formula & space group & functional & bulk modulus [GPa] & measured \\
\hline
orthorhombic BaC2 (barium acetylide) & Cmcm & r²SCAN & 75 & - \\
orthorhombic TaOsB & Pmma & r²SCAN & 330 & - \\
cubic Ti7MnAl24 & Pm-3m & r²SCAN & 113 & - \\
monoclinic Ta2W2O9 & C2/m & r2SCAN+U & 202 & - \\
tetragonal YTh2MnC3 & P4/mmm & r²SCAN & 118 & - \\
trigonal Th2AsON & P3m1 & r2SCAN+rVV10 & 139 & - \\
K2Ba3Nb2Re2O13 & I4/mmm & r²SCAN & 159 & - \\
trigonal TiTa2WReB4C3 & P3m1 & r²SCAN & 333 & - \\
Mn4AsPo3 & P-6m2 & r²SCAN & 53 & - \\
cubic Sc6Ni8Ir8Si7 & Fm-3m & r²SCAN & 198 & - \\
CrXeF6 & P21/c & r2SCAN+rVV10 & 17 & - \\
hexagonal Ti5MnSb3 & P63/mcm & r²SCAN & 113 & - \\
orthorhombic InSn3Sb & Imma & r2SCAN+rVV10 & 43 & - \\
InTiO3 & P-1 & r2SCAN+U & 187 & - \\
Nb3V2Mn7 & R3m & r²SCAN & 117 & - \\
CaAl2O4 & P21/c & r²SCAN & 90 & - \\
monoclinic thallium gallium diselenide & - & r²SCAN & 25 & - \\
tetragonal CoNi8 & I4/mmm & r²SCAN & 223 & - \\
monoclinic Mo5O14Cl2 & Cm & r2SCAN+rVV10 & 39 & - \\
NaNbO3 & C2/c & r²SCAN & 52 & NaNbO3 (Pbcm): bulk modulus = 157.5 GPa (298 K) \\
orthorhombic BiRuO4 & Fdd2 & r²SCAN & 108 & - \\
FeMoO3 & R-3 & r2SCAN+U & 209 & - \\
orthorhombic MnGaO3 & Pnma & r²SCAN & 201 & - \\
Pt2IrO6 & P-31m & r2SCAN+rVV10 & 97 & - \\
rhombohedral MgZnTc2O6 & R3 & r²SCAN & 209 & - \\
YFe3Co2 & P6/mmm & r²SCAN & 137 & - \\
tetragonal BaCoRuO5 & P42/mmc & r²SCAN & 104 & - \\
orthorhombic VFe2B4 & Immm & r²SCAN & 245 & - \\
FeAl2VO6 & R3 & r2SCAN+U & 237 & - \\
hexagonal GdFe3Si2 & P6/mmm & r²SCAN & 134 & - \\
triclinic Na6Li6Hf4Ti3S18 & P-1 & r²SCAN & 48 & - \\
CrVO4-type VPO4 & Cmcm & r2SCAN+U & 119 & - \\